First-principles data

HSE06 with spin-orbit coupling run on SnGeTe2 in R3m finished: calculated bandgap energy = 0.39 eV